First-principles data

Ba3InSn8 (space group P3m1, trigonal); DFT (r2SCAN); tin 5s occupation number per atom 1.6; band center ε_5s − E_F of occupied Sn states -6.94 eV; tin 5p occupation number per atom 2.8; band center ε_5p − E_F of occupied Sn states -2.75 eV